Computed values

compound, system, functional, remark, ¹¹⁵In C_Q [MHz]
"InGaZnO4 (amorphous, low density, 5.53 g/cm³)", "In atom (bonded to 6 O; 3.70 Å from the defect) at interstitial H (charge -1; as H on metal; nearest metals In at 1.8 Å, In at 2.1 Å, Zn at 2.9 Å, In at 3.4 Å and In at 3.5 Å)", LAK on r2SCAN geometries, "such values missed their lab check, which had only other elements; a learned potential made the glass; usually not the lowest form at this charge", -191